Computed values

We ran PET-OMat-S (machine-learned potential) on monoclinic Nb5VN3 (space group Cm) and found that its E_f is -0.9 eV atom⁻¹. When trigonal Zr2HfC2N (space group P-3m1) is calculated with MS2, the E_f is -1.3 eV atom⁻¹. When trigonal Ge2In2S5 (space group P-3m1) is calculated with LAK (remark: doubtful: it includes the strain energy of another functional's geometry), the E_f is -0.5 eV atom⁻¹. When triclinic ordered P2Se0.5S0.5 (space group P-1) is calculated with r²SCAN+D3(BJ), the E_f is -0.1 eV atom⁻¹. When rhombohedral ordered Sr0.5Ca1.5Ag3Ge (space group R3m) is calculated with hybrid DFT (HSE06), the E_f is -0.3 eV atom⁻¹. We ran hybrid DFT (HSE06) on trigonal ordered Mg0.5Hg0.5S (space group P3m1) and found that its E_f is -0.9 eV atom⁻¹. When orthorhombic ordered YPd2Sn0.5Si1.5 (space group Amm2) is calculated with MS-B86bl, the E_f is -0.9 eV atom⁻¹. We ran DFT (LDA) on monoclinic InAl2As2Bi (space group Pm) and found that its E_f is -0.2 eV atom⁻¹. When tetragonal Ba2Ag2SeTeH2 (space group P4mm) is calculated with DFT (r2SCAN), the E_f is -0.9 eV atom⁻¹. When triclinic ordered AgTa0.5Nb2.5O8 (space group P1) is calculated with DFT (LDA) (remark: doubtful: it includes the strain energy of another functional's geometry), the E_f is -2.7 eV atom⁻¹. When hexagonal Ta3ZrC4 (space group P-6m2) is calculated with PET-MAD-S 1.6 (machine-learned potential), the E_f is -0.7 eV atom⁻¹. We ran rVV10 on orthorhombic SrSiSn3 (space group Fmm2) (remark: doubtful: it includes the strain energy of another functional's geometry) and found that its E_f is -0.1 eV atom⁻¹. We ran DFT-PBEsol on orthorhombic ordered Mg0.2Cd0.8S0.2Se0.8 (space group Imm2) and found that its E_f is -0.7 eV atom⁻¹. We ran MACE-MPA-0 (machine-learned potential) on SrZn3O4 (space group Pm-3m) and found that its E_f is -1.6 eV atom⁻¹. We ran BEEF-vdW on rhombohedral ScInSb2S6 (space group R3m) and found that its E_f is -0.8 eV atom⁻¹. When orthorhombic Mo3Ru (space group Immm) is calculated with optPBE-vdW, the E_f is 0.1 eV atom⁻¹.